Crystal	Case	Method	Remark	Result
the Σ49 (853)[-111] symmetric tilt grain boundary in bcc Ta	-	DFT (PBEsol)	not checked against measurements	separation work 4.66 J/m²
the Σ57 (227)[1-10] symmetric tilt grain boundary in fcc Al	-	r2SCAN meta-GGA	not checked against measurements	separation work 1.77 J/m²
the Σ27 (552)[1-10] symmetric tilt grain boundary in fcc Rh	-	DFT (PBEsol)	not checked against measurements	separation work 4.12 J/m²
Σ35 (513)[11-2] symmetric tilt grain boundary in diamond-cubic Si	-	HSE06 hybrid DFT	not checked against measurements	separation work 3.00 J/m²
the coincidence interface of Si-terminated CoSi2(111) with N-terminated wurtzite AlN(000-1)	matched at 9:13 surface cells, rotated by 13.9°, AlN strained by 0.7% and 0.7%	r2SCAN+rVV10	the same calculation in r2SCAN missed its lab check; an idealized interface	ideal work of separation, with no transfer of interfacial atoms between the faces 3.73 J/m²
(201)/[010] symmetric tilt GB of rutile TiO2	-	r2SCAN meta-GGA	not checked against measurements; may depend on the cell's size	separation work 1.21 J/m²
C11b WSi2 (212) twin boundary	-	DFT (PBEsol)	not checked against measurements	separation work 3.46 J/m²
FCC Cu(111)/HCP Ru(0001) heterointerface containing oxygen at an areal density of 6.8 atoms/nm²	bottom layer named first, 13:12 surface-cell coincidence, residual strain ≤ 1.4%, close-packed rows at 16° to those of the preceding crystal	r2SCAN meta-GGA	this method missed its lab check; an idealized interface; the parted faces rebuild; a lower structure may exist	smallest work of separation among the possible fracture planes 1.78 J/m²
Σ35 (513)[11-2] symmetric tilt grain boundary in rock-salt ZrN	-	RPBE	not checked against measurements	separation work 2.08 J/m²
Σ53 (950)[001] symmetric tilt grain boundary in bcc W	-	r2SCAN meta-GGA	not checked against measurements	separation work 5.03 J/m²
the (11-20) twin boundary in WC-type MoP	-	r2SCAN meta-GGA	not checked against measurements	separation work 4.19 J/m²
twin boundary on the (50-52) plane of WC-structure WC	-	r2SCAN meta-GGA	not checked against measurements	separation work 4.35 J/m²
the FeB-type TiSi(010) / 3.1 O atoms per nm² / FeB-type TiSi(010) junction	listed from the bottom up, close-packed rows parallel	RPBE	the same calculation in r2SCAN missed its lab check; an idealized interface; the parted faces rebuild; a lower structure may exist	smallest work of separation among the possible fracture planes 2.16 J/m²
bcc Mo(110) / 44.3 O atoms per nm² / bcc W(110) junction	bottom layer first, strain at most 0.3%, close-packed rows parallel	RPBE	the same calculation in r2SCAN missed its lab check; an idealized interface; the parted faces rebuild; a small or negative work is unsure; a lower structure may exist	smallest work of separation among the possible fracture planes -0.01 J/m²
β-Sn (311) twin boundary	-	r2SCAN meta-GGA	not checked against measurements; r2SCAN puts another bulk phase lower; the work of separation may be too high; the cut leaves faces that lie above the crystal's plain ones; may depend on the cell's size; the boundary is a wide layer	separation work 0.75 J/m²
the Σ9 (7 7 10)/(-1 -1 14)[1-10] asymmetric tilt grain boundary in bcc Mo	-	DFT (PBEsol)	not checked against measurements	separation work 4.72 J/m²
Σ33(554)[1-10] symmetric tilt boundary in a bcc Nb bicrystal	-	RPBE	not checked against measurements	separation work 3.22 J/m²
(43-74) twin boundary in TaN with the WC structure	-	RPBE	not checked against measurements; a lower structure may exist	separation work 3.09 J/m²
(102)/[010] symmetric tilt GB of rutile SnO2	-	HSE06 hybrid DFT	not checked against measurements	separation work 2.26 J/m²
(1 1 -2 10) symmetric tilt boundary about the [1-100] axis in hexagonal close-packed Ru	-	r2SCAN meta-GGA	not checked against measurements	separation work 4.46 J/m²
(110) twin boundary in NiSi with the MnP structure	-	RPBE	not checked against measurements	separation work 2.59 J/m²
bcc Fe Σ25(534)[11-2] symmetrical tilt grain boundary	-	RPBE	not checked against measurements	separation work 3.47 J/m²
Σ15 (5-12)[11-2] symmetric tilt grain boundary in fluorite CoSi2	-	RPBE	not checked against measurements; may include another fault beside the boundary; a lower structure may exist	separation work 2.23 J/m²
Sigma-3 (77-5)/(-1 -1 11)[1-10] asymmetric tilt grain boundary in face-centered cubic Cu	-	RPBE	not checked against measurements; may depend on the cell's size	separation work 1.99 J/m²